| formula | symmetry | case | theory | remark | result | expt. |
|---|---|---|---|---|---|---|
| amorphous Ga-Zn-O with Ga:Zn = 1:1 | - | O atom (bonded to 1 Ga and 2 Zn; 2.91 Å from the defect) at an O vacancy (charge 0; the missing O was bonded to 1 Ga and 3 Zn; nearest metals Ga at 1.6 Å, Zn at 1.8 Å, Zn at 2.5 Å, Zn at 2.7 Å and Ga at 3.6 Å) | r2SCAN meta-GGA | not checked against measurements; a learned potential made the glass; with the core hole its sign may differ | initial-state contribution to the O 1s binding energy shift from the average over O atoms in the defect-free film -0.55 eV; initial-state ΔBE(O 1s) vs. the same atom without the defect 0.08 eV | - |
| wurtzite AlN alloyed with Sc at 50% of the cation sites | - | (0001) film at +2% biaxial strain, one quasi-random Al24Sc24N48 cell | r2SCAN meta-GGA | the same calculation in r2SCAN+rVV10 missed its lab check | ε_xx^∞ (x ⊥ c) 5.41; out-of-plane optical dielectric constant (parallel to c) 5.89 | - |
| gas-phase reaction InEt3 + NH3 → InEt2(NH2) + C2H6 | - | - | ωB97M-V//PBE0-D3(BJ) | not checked against measurements; the barrier from the reactants' complex may be much higher | one-step activation enthalpy at 298 K relative to the separated reactants 62.9 kJ/mol; one-step Gibbs free energy barrier at 298 K and 1 bar relative to the separated reactants 110 kJ/mol; one-step Gibbs free energy barrier at 500 K and 1 bar relative to the separated reactants 141 kJ/mol; one-step Gibbs free energy barrier at 700 K and 1 bar relative to the separated reactants 171 kJ/mol | - |
| zinc blende AlN co-doped with 16.7% Zn and 16.7% Ti on the cation sites | - | stress-free, one quasi-random Al32Zn8Ti8N48 cell | r2SCAN+rVV10 | - | V per cation 21.81 Å^3 | - |
| Σ11 (7 7 10)/(1 1 14)[1-10] asymmetric tilt grain boundary in bcc Mo | - | - | GGA-PBEsol | the same calculation in r2SCAN missed its lab check | excess energy of the grain boundary per unit area 2.101 J/m² | - |
| gas-phase ligand-exchange reaction MoO2Br2 + SiH2Cl2 → MoO2BrCl + SiH2BrCl | - | - | CCSD(T)//ωB97X-D3(BJ) | not checked against measurements; its basis overbinds saddles with such heavy atoms, so the barrier is probably too low | activation enthalpy at 298 K relative to the separated reactants on the singlet surface 102.1 kJ/mol | - |
| Magnéli phase V4O7 | - | - | RPBE//rev-vdW-DF2 | not checked against measurements; open d shells are described poorly without a U | formation energy from the elements -2.17 eV/atom | formation enthalpy -2663.6 kJ/mol (298 K) |
| reduced-density amorphous InGaZnO4 (ρ = 5.24 g cm⁻³) | - | O atom (bonded to 3 In and 1 Zn; 3.27 Å from the defect) at an O vacancy holding two H (charge 0; as two H on metals; the missing O was bonded to 2 In and 1 Ga; nearest metals Ga at 1.8 Å, In at 2.3 Å, In at 2.4 Å, Ga at 3.2 Å and Ga at 3.4 Å) | r2SCAN meta-GGA | not checked against measurements; a learned potential made the glass; with the core hole its sign may differ | initial-state contribution to the O 1s binding energy shift from the average over O atoms in the defect-free film 0.67 eV; initial-state ΔBE(O 1s) vs. the same atom without the defect 0.21 eV | - |
| amorphous In-Zn-O with In:Zn = 1:1 | - | O atom (bonded to 1 In and 3 Zn; to 2 In and 2 Zn without the defect; 3.82 Å from the defect) at interstitial H (charge -1; as a hydroxyl; nearest metals Zn at 2.5 Å, Zn at 2.6 Å, Zn at 2.7 Å, In at 2.8 Å and Zn at 3.0 Å) | r2SCAN meta-GGA | not checked against measurements; a learned potential made the glass; it may ionize in a larger cell; metals trap two of the electrons, and in HSE06 such forms are almost never as stable as charge +1; includes a lasting rearrangement of the glass; without the cell's charged background, about 0.2 eV higher per unit of positive charge; with the core hole its sign may differ | initial-state contribution to the O 1s binding energy shift from the average over O atoms in the defect-free film -0.42 eV; initial-state ΔBE(O 1s) vs. the same atom without the defect -0.55 eV | - |
| cuprite Cu2O | - | Cd on the Cu site | HSE06 hybrid DFT | spin-orbit coupling matters here, and is left out; a charge may not be stable; this method missed its lab check | (0/-) CTL above the VBM 1.96 eV; (0/-) CTL below the CBM 0.07 eV | - |
| methylated amorphous SiO2 (a model of SiOCH), with 2.8 Si-CH3 and 1.4 OH per nm² | - | reaction OH* + AcOH → OAc* + H2O (AcOH = acetic acid), 1.45 nm² cell, gas at 10 Pa | transition-state theory on r2SCAN+rVV10 | this method missed its lab check on sticking probabilities; a lower, reacted state exists; one patch of a glass that a learned potential made; the slab may have a lower form | log₁₀ of the net reaction rate per surface site (s⁻¹) at 150 °C, side reactions ignored -0.9; log₁₀ of the net reaction rate per surface site (s⁻¹) at 250 °C, side reactions ignored -0.9; log₁₀ of the net reaction rate per surface site (s⁻¹) at 350 °C, side reactions ignored -1.0; log₁₀ of the net reaction rate per surface site (s⁻¹) at 450 °C, side reactions ignored -1.0 | - |
| amorphous In-Ga-Zn-O (In:Ga:Zn = 3:1:1) | - | O atom (of a hydroxyl; neighbours In at 2.12 Å (which has 5 O), In at 2.31 Å (6 O); H at 0.979 Å; 0.98 Å from the defect) at interstitial H (charge +1; as a hydroxyl; nearest metals In at 2.5 Å, Ga at 2.6 Å, In at 2.7 Å, In at 2.7 Å and In at 2.8 Å), 1 eV broadening, energy scale calibrated to ZnO's measured peak | LAK with a full core hole on r2SCAN geometries | not checked against measurements; a learned potential made the glass | O K-edge XANES peak height (absolute cross section, peak 1 of 3) 0.98 Mb; O K-edge absorption cross section at the 2nd of 3 peaks 1.03 Mb; absolute height of the 3rd of 3 oxygen K-edge absorption peaks 0.40 Mb | - |
| gaseous Fe(allyl)2 | - | name: bis(allyl)iron | B2GP-PLYP-D3(BJ)//ωB97X-D3(BJ) | not checked against measurements; a ground state's spin is unsure; an electronic state is unsure | anion VDE 1.53 eV | - |
| fourth transition state in the aqueous cleavage of the Si-Si bond of SiH2(OH)-SiF3 (a cluster model of silicon) by F⁻ | - | 3 further explicit waters, etchant at 1 mol/L, associative path; at this point: Si-O forms and H transfer | ωB97M-V/SMD//B3LYP-D4 | - | IAO-derived charge of the silicon center 1.40 e; IAO charge q(Si) of the leaving atom 1.37 e | - |
| H-loss channel forming GeHFCl⁻ in DEA to gaseous GeH2FCl | - | - | PBE0-D3(BJ)//ωB97X-D3(BJ) | not checked against measurements | thermodynamic energy threshold E_thr at 0 K 0.57 eV | - |
| dissociative ionization of gas-phase Rh(O)H by electron impact to give RhH⁺ + O + 2e⁻ | - | - | PBE0-D3(BJ)//ωB97X-D3(BJ) | not checked against measurements | thermodynamic energy threshold E_thr at 0 K 12.15 eV | - |
| Ge | - | Na at an interstitial site, charge +1, no free-carrier scattering, 1e20 defects/cm³ | r2SCAN + T-matrix and Boltzmann transport | this method missed its lab check on dopants that give free carriers | relative decrease in lattice thermal conductivity κ_L at room temperature 22 %; added lattice thermal resistivity Δ(1/κ_L) at room temperature 4.7 m K/kW | - |
| Ru(0001)/N/Ru(0001) sandwich (hcp Ru, 7 N atoms per nm²) | - | listed from the bottom up, close-packed rows parallel | RPBE | the same calculation in r2SCAN missed its lab check; an idealized interface | work of separation for the easiest cleavage plane 2.30 J/m² | - |
| Si dangling bond back-bonded to three O atoms near the interface of SiO2 on the polar (0001) and (000-1) faces of 4H-SiC | - | 4.6 Å into the amorphous SiO2 from interface 1, the Si face, (0001), of 4H-SiC against SiO2, total charge 0, reaction: Si-H + H2O → Si-OH + H2 | r2SCAN + harmonic transition-state theory | one path at one site in one model; only H's modes are counted; no tunnelling; not checked against measurements | KIE (k_H/k_D) of the forward reaction at 125 °C 4.3; KIE (k_H/k_D) of the forward reaction at 400 °C 2.6; H/D KIE for the reverse step at 125 °C 1.5; H/D KIE for the reverse step at 400 °C 1.8 | - |
| F on O's site in amorphous In-Ga-Zn oxide (In:Ga:Zn = 1:4:1) | - | - | HISS | a learned potential made the glass; not checked against measurements | std. dev. of ΔE_r among sites (O vacancy filling, reactant ½F2, charge state 0 to +1, Fermi level at the CB minimum) 0.57 eV; std. dev. of ΔE_r among sites (O vacancy filling, reactant ½F2, charge state +2 to +1, Fermi level at the CB minimum) 0.66 eV | - |
| fcc Rh(111) roughened by a half-monolayer strip of its own atoms between two straight steps | - | steps about 14.0 Å apart, 75 Å² surface cell | r2SCAN meta-GGA | not checked against measurements | fraction of reflected electrons with conserved in-plane wavevector 0.31; R_inter (fraction of electrons reflected into another band) 0.39 | - |
| half-Heusler MgAuSn | #216 | - | r2SCAN meta-GGA | not checked against measurements | ρ₀λ product (constant mean free path approximation) 12.0 ×10⁻¹⁶ Ω m² | - |
| clean NiAl(110) slab | - | surface Ni atom (bonded to 6 Al and 4 Ni, and to S of the adsorbate; 0.1 Å above the adsorbate-free surface's top heavy atom) beside intact adsorbed H2S, coverage 1.08 per nm² | PBEsol ΔSCF on r2SCAN+rVV10 geometries | its lab check passed, but had no case like this | Ni 2p3/2 binding energy (referenced to the Fermi level, calibrated to one measured line) 852.76 eV; ΔBE(Ni 2p3/2) vs. the substrate peak -0.11 eV | - |
| clean amorphous Al2O3 | - | reaction MoF6 → MoF5* + F*, 1.11 nm² cell | r2SCAN+rVV10 | not checked against measurements; one patch of a glass that a learned potential made | reaction energy to the adsorbed products, relative to the separated reactants -2.58 eV | - |
| wurtzite AlN alloyed with B and Gd at 12.5% and 12.5% of the cation sites, respectively | - | stress-free, one quasi-random Al36B6Gd6N48 cell | r2SCAN meta-GGA | the same calculation in r2SCAN+rVV10 missed its lab check | ε_xx^∞ (x ⊥ c) 4.81; out-of-plane optical dielectric constant (parallel to c) 4.89 | - |
| Pt2NiGe | #69 | r2SCAN structure, axes a < b < c | r2SCAN with spin–orbit coupling + Boltzmann transport with a constant mean free path | the same calculation in r2SCAN missed its lab check; the mean Hall coefficient's sign depends on the scattering that is assumed | ordinary Hall effect (OHE) coefficient in a weak a-axis magnetic field at 295 K (negative for electrons) 27.0 ×10⁻¹⁰ m³/C; 295 K ordinary Hall coeff. (low field, B along b, − for electrons, + for holes) 13.4 ×10⁻¹⁰ m³/C; low-field ordinary R_H (295 K, H ∥ c) 9.73 ×10⁻¹⁰ m³/C; direction-averaged ordinary low-field Hall coefficient R_H at 295 K (negative for electrons) 16.7 ×10⁻¹⁰ m³/C | - |
| one gold atom on an unsupported 1H-MoS2 monolayer with a pair of sulfur vacancies stacked directly above one another in the two faces | - | where it lands | r2SCAN+rVV10 | this method missed its lab check | distance from the sheet's mid-plane 2.12 Å | - |
| AlMe2Cl adsorbed on β-Si3N4(10-10) with 4.5 NH2 and 4.5 NH per nm² | - | coverage 0.76 per nm², intact | RPBE-D3//r2SCAN+rVV10 | not checked against measurements; counts from the monomer, though the vapour can be largely dimers | energy of adsorption, negative when adsorption is favorable -1.81 eV | - |
| La in place of Zr paired with a vacancy of O at the 180° domain wall on (010) in polar orthorhombic (Pca21) ZrO2 | - | with the tetragonal pattern kept and the polar layers in register, charge +1, defect at (0, 0, 0) and (0.25, -0.25, 0.25) of the non-polar parent's cell, 3-fold O site, one defect per 54 Å² of wall, wall moving with oxygen staying in its cation tetrahedron | LDA on r2SCAN+rVV10 geometries | not checked against measurements | domain-wall motion barrier without the defect, for the same wall area 0.174 eV | - |
| the 180° domain wall on (100) in tetragonal KNbO3 | - | at -1% biaxial strain across the polar axis | LDA on r2SCAN+rVV10 geometries | not checked against measurements; the path didn't fully converge; may not be converged with the cell's length | activation energy per unit area for moving the entire domain wall one step 87.4 mJ/m² | - |
| Nb2Be17 | R-3m | r2SCAN structure | HSE06 hybrid DFT | - | ρ₀λ product along a (constant mean free path approximation) 15.8 ×10⁻¹⁶ Ω m²; c-axis ρ₀λ figure of merit in the constant-mean-free-path approximation 14.1 ×10⁻¹⁶ Ω m²; ρ·λ (constant-MFP model, with ρ taken as 3/Tr σ) 15.2 ×10⁻¹⁶ Ω m² | - |
| SiCl4 adsorption complex on clean Co(0001) | - | coverage 1.19 per nm², reacted: split into SiCl2 (on Co) and 2 × Cl (on Co), 2 Si-Cl bonds opened | r2SCAN+rVV10 | this method missed its lab check; other products may be lower | reactive chemisorption energy, gas-phase reference (negative = exothermic) -2.73 eV | - |